DFT results

- diamond cubic Si [Fd-3m], Co on Si's site, charge -2, spin 3/2, about Td symmetry, nucleus: Co with 4 Si at 2.31 Å, part of the defect and with the most spin: DD-PBE0 on HSE06 geometries (remark: not checked against measurements; sensitive to the k-mesh) ⁵⁹Co nuclear quadrupole coupling constant 0.00 MHz